ordered InSb<sub>0.75</sub>P<sub>0.25</sub> [P-43m] | PET-OMAD-S (machine-learned potential) | polycrystalline longitudinal elastic wave velocity v<sub>l</sub> 3.642 km s⁻¹ | S-wave velocity of the polycrystalline material 1.885 km s⁻¹ | elastic-constant Debye temperature T<sub>D</sub> 197.8 K
ordered Zn<sub>0.25</sub>Cd<sub>0.75</sub>Se [Cm] | DFT-PBEsol | polycrystalline longitudinal elastic wave velocity v<sub>l</sub> 3.710 km s⁻¹ | S-wave velocity of the polycrystalline material 1.742 km s⁻¹ | elastic-constant Debye temperature T<sub>D</sub> 195.4 K